DFT results

Compound & System & Theory & Remark & Reaction energy E$_r$ for occupying the vacant O site from ½F$_2$ (charge state going from 0 to +1, electron chemical potential at the CBM, negative if downhill) [eV] & Reaction energy E$_r$ for occupying the vacant O site from ½F$_2$ (charge state going from +2 to +1, electron chemical potential at the CBM, negative if downhill) [eV] \\
\hline
F_O in a-InGaZnO$_4$ & at an O site originally bonded to Ga at 1.84 Å, Ga at 1.88 Å, Zn at 2.03 Å & HSE06 (relaxed in HSE06) & a learned potential made the glass; not checked against measurements; one site in one model & -4.03 & -4.20 \\